## K2LiMgCl5 (Cmc21)
r2SCAN+rVV10 shifted to the HSE06 gap results
photon energy at which the direct absorption coefficient reaches 1 μm⁻¹: 6.59 eV
calculated E_onset − E_g: 0.28 eV
photon energy at which the direct absorption coefficient reaches 10 μm⁻¹: 7.62 eV
absorption coefficient at 589 nm from direct transitions: 0.00 per μm
ideal solar cell efficiency for a 0.5 μm thick absorber with direct absorption only: 0.0 %

## monoclinic C₅H₄CdN₂O₅ (P2₁/c, monoclinic)
r2SCAN+rVV10 shifted to the HSE06 gap results
photon energy at which the direct absorption coefficient reaches 1 μm⁻¹: 4.27 eV
calculated E_onset − E_g: 0.14 eV
photon energy at which the direct absorption coefficient reaches 10 μm⁻¹: 4.37 eV
absorption coefficient at 589 nm from direct transitions: 0.00 per μm
ideal solar cell efficiency for a 0.5 μm thick absorber with direct absorption only: 0.0 %